First-principles data

Compound; System; Theory; Remark; N 1s BE (vs. E_vac of the adsorbate-free surface, one-point calibration to experiment) [eV]; Nitrogen 1s core-electron binding energy shift (ΔCEBE) from the same level in the substrate [eV]; N 1s core-level shift excluding final-state screening, relative to the same line of the substrate [eV]; Final-state (screening) contribution to the N 1s binding energy shift from the substrate line [eV]
β-Si3N4(0001) slab terminated by 6.0 NH2 and 6.0 NH per square nanometer of surface; "N atom (in C2H10N3Si; bonded to 2 H and N) of the adsorbed product of the step N-SiH(NMe2)2* + N2H4 → N-SiH(NMe2)(NHNH2)* + HNMe2 (earlier: SiH(NMe2)3 binds at N-H and loses NMe2 as HNMe2), surface coverage 0.67 nm⁻²"; r2SCAN ΔSCF on r2SCAN+rVV10 geometries; "its lab check passed, but had no case like this; the product may have lower forms"; 403.79; 3.37; 2.06; 1.31